Calculated properties

## ordered Zr$_{0.8}$Ti$_{0.2}$N in No. 87, (001) surface plane
r²SCAN results
specific surface energy: 1.52 J/m^2

## CsHgSbSe$_{3}$ in No. 36, (100) surface plane
r2SCAN+rVV10 results
specific surface energy: 0.31 J/m^2

## ZnInAlO$_{4}$ in No. 63, (112) surface plane
r²SCAN results
specific surface energy: 1.19 J/m^2

## Fe$_{11}$Rh$_{5}$ in No. 123, (211) surface plane
r²SCAN results
specific surface energy: 2.54 J/m^2

## Cr3C2 in Cmcm, (131) surface
r2SCAN+rVV10 results
specific surface energy: 2.65 J/m^2

## Y6C2N in C2/m, (40-1) surface
r2SCAN+D4 results
specific surface energy: 1.12 J/m^2

## TiTc2Sb in Fm-3m, (311) surface
r²SCAN results
specific surface energy: 2.00 J/m^2

## In$_{6}$Sn$_{7}$ in No. 166, (01$\bar{1}$5) surface plane
RPBE results
specific surface energy: 0.21 J/m^2

## PtAu$_{2}$Sn$_{4}$ in No. 12, (20$\bar{1}$) surface plane
RPBE results
specific surface energy: 0.37 J/m^2

## La$_{3}$Ga$_{4}$ in No. 148, (01$\bar{1}$2) surface plane
r²SCAN results
specific surface energy: 0.86 J/m^2

## Cu$_{4}$ZrS$_{4}$ in No. 121, (114) surface plane
r²SCAN results
specific surface energy: 0.08 J/m^2

## ordered GaSb$_{0.5}$P$_{0.5}$ in No. 122, (211) surface plane
r2SCAN+rVV10 results
specific surface energy: 0.89 J/m^2

## L21 Fe$_{2}$TiGa, (111) surface plane
r²SCAN results
specific surface energy: 1.91 J/m^2

## CaBiTaO$_{5}$ in No. 61, (032) surface plane
r²SCAN results
specific surface energy: 0.85 J/m^2

## ordered Ba$_{0.5}$Sr$_{0.5}$AuBi in No. 164, (10$\bar{1}$3) surface plane
r2SCAN+rVV10 results
specific surface energy: 0.71 J/m^2

## WC-type ZrSe in P-6m2, (11-20) surface
r²SCAN results
specific surface energy: 1.54 J/m^2

## L21 LuCu$_{2}$In, (110) surface plane
r²SCAN results
specific surface energy: 1.40 J/m^2

## pilsenite (Bi$_{4}$Te$_{3}$), (10$\bar{1}$4) surface plane
r2SCAN+rVV10 results
specific surface energy: 0.50 J/m^2

## In7AlP8 in F-43m, (100) surface
r2SCAN+rVV10 results
specific surface energy: 1.11 J/m^2

## ordered BeSnAs$_{1.5}$P$_{0.5}$ in No. 5, (30$\bar{1}$) surface plane
r²SCAN results
specific surface energy: 0.91 J/m^2

## K$_{2}$NaCl$_{3}$ in No. 164, (10$\bar{1}$3) surface plane
r²SCAN results
specific surface energy: 0.22 J/m^2

## L12 YIn$_{3}$, (211) surface plane
LDA results
specific surface energy: 1.01 J/m^2

## CsCl-type GdCd in No. 221, (210) surface plane
r²SCAN results
specific surface energy: 1.09 J/m^2

## Zr2GeTe in R3m, (01-15) surface
r²SCAN results
specific surface energy: 0.96 J/m^2